Calculated properties

Zr2NCl2 (P-3m1, #164) | r2SCAN+rVV10 | solar-weighted absorptance of a planar surface 49 % | −Re(ε)/Im(ε) at a wavelength of 633 nm 0.00 | reflectance (633 nm) 52 %
TaBaTe3 (P63/mmc, #194) | r2SCAN+rVV10 | solar-weighted absorptance of a planar surface 63 % | −Re(ε)/Im(ε) at a wavelength of 633 nm 0.00 | reflectance (633 nm) 34 % | visible light transmittance of a film 10 nm thick 48 % | absolute reflectance anisotropy between polarizations at 633 nm 16 points
SrGaSn (P3m1) | r²SCAN | solar-weighted absorptance of a planar surface 55 % | −Re(ε)/Im(ε) at a wavelength of 532 nm 0.00 | reflectance (532 nm) 42 % | visible light transmittance of a film 10 nm thick 29 % | absolute reflectance anisotropy between polarizations at 532 nm 24 points
Ni2TiNa (Fm-3m, #225) | r²SCAN | solar-weighted absorptance of a planar surface 40 % | −Re(ε)/Im(ε) at a wavelength of 350 nm 0.83 | reflectance (350 nm) 67 % | visible light transmittance of a film 10 nm thick 23 % | absolute reflectance anisotropy between polarizations at 350 nm 0 points | median-to-maximum ratio of the plasma frequencies along the three principal axes 1
CaSbBr (P4/nmm, #129) | r2SCAN+rVV10 | solar-weighted absorptance of a planar surface 42 % | −Re(ε)/Im(ε) at a wavelength of 633 nm 1.35 | reflectance (633 nm) 65 % | visible light transmittance of a film 10 nm thick 76 % | absolute reflectance anisotropy between polarizations at 633 nm 61 points | median-to-maximum ratio of the plasma frequencies along the three principal axes 1
ordered Sr0.5Ca0.5Pb2Sn (P4/mmm, #123) | r²SCAN | solar-weighted absorptance of a planar surface 18 % | −Re(ε)/Im(ε) at a wavelength of 532 nm 1.88 | reflectance (532 nm) 82 % | visible light transmittance of a film 10 nm thick 22 % | absolute reflectance anisotropy between polarizations at 532 nm 2 points
In7Ni2Lu (I4/mmm, #139) | r²SCAN | solar-weighted absorptance of a planar surface 35 % | −Re(ε)/Im(ε) at a wavelength of 633 nm 0.38 | reflectance (633 nm) 64 % | visible light transmittance of a film 10 nm thick 19 % | absolute reflectance anisotropy between polarizations at 633 nm 11 points | mean imaginary relative permittivity ε″ due to interband transitions in the 800–2500 nm range 38.4
CaBe2Ge2-type Pd2SrSb2 | r²SCAN | solar-weighted absorptance of a planar surface 39 % | −Re(ε)/Im(ε) at a wavelength of 633 nm 0.87 | reflectance (633 nm) 62 % | visible light transmittance of a film 10 nm thick 57 % | absolute reflectance anisotropy between polarizations at 633 nm 4 points | median-to-maximum ratio of the plasma frequencies along the three principal axes 1
MgPdZn (Pnma) | r²SCAN | solar-weighted absorptance of a planar surface 25 % | −Re(ε)/Im(ε) at a wavelength of 633 nm 1.23 | reflectance (633 nm) 71 % | visible light transmittance of a film 10 nm thick 35 %
TlCu6S4 (I4/mmm) | r²SCAN | solar-weighted absorptance of a planar surface 71 % | visible light transmittance of a film 200 nm thick 1 % | reflectance (633 nm) 30 % | −Re(ε)/Im(ε) at a wavelength of 633 nm 0.00 | absolute reflectance anisotropy between polarizations at 633 nm 1 points
AcTe3S (P21/m) | r2SCAN+rVV10 | solar-weighted absorptance of a planar surface 42 % | −Re(ε)/Im(ε) at a wavelength of 633 nm 0.63 | reflectance (633 nm) 53 %
YSiCl (P-3m1, #164) | r2SCAN+rVV10 | solar-weighted absorptance of a planar surface 49 % | −Re(ε)/Im(ε) at a wavelength of 633 nm 0.02 | reflectance (633 nm) 52 %
ThRe2SiC (Cmcm) | r²SCAN | solar-weighted absorptance of a planar surface 43 % | −Re(ε)/Im(ε) at a wavelength of 450 nm 0.00 | reflectance (450 nm) 47 % | absolute reflectance anisotropy between polarizations at 450 nm 7 points
MgAlGe (P4/nmm) | r²SCAN | solar-weighted absorptance of a planar surface 33 % | −Re(ε)/Im(ε) at a wavelength of 532 nm 0.00 | reflectance (532 nm) 46 % | visible light transmittance of a film 10 nm thick 29 % | absolute reflectance anisotropy between polarizations at 532 nm 15 points | median-to-maximum ratio of the plasma frequencies along the three principal axes 1
YPd2Bi (Fm-3m) | r²SCAN | solar-weighted absorptance of a planar surface 45 % | −Re(ε)/Im(ε) at a wavelength of 300 nm 0.00 | reflectance (300 nm) 42 % | visible light transmittance of a film 10 nm thick 37 % | absolute reflectance anisotropy between polarizations at 300 nm 0 points | median-to-maximum ratio of the plasma frequencies along the three principal axes 1
Ti3MgN4 (Cmmm, #65) | r²SCAN | solar-weighted absorptance of a planar surface 49 % | visible light transmittance of a film 200 nm thick 1 % | median-to-maximum ratio of the plasma frequencies along the three principal axes 1